First-principles data

[MACE-MPA-0 (machine-learned potential)] Ti2V2CN [C2/m, #12], (100)-oriented surface, 3.4-Å-thick slab: surface energy = 2.40 J/m2
[SevenNet-0 (machine-learned potential)] Li2IrGa [F-43m, #216], (110)-oriented surface, 4.2-Å-thick slab: surface energy = 0.79 J/m2
[GGA-PBE] cerussite (lead carbonate) [Pnma, #62], (010)-oriented surface, 7.9-Å-thick slab: surface energy = 0.33 J/m2
[PBE+D3(BJ)] GaAlO3 [Pmn21], (100) surface, 7.7 Å film (remark: doubtful: it includes the strain energy of another functional's geometry): surface energy = 1.25 J/m2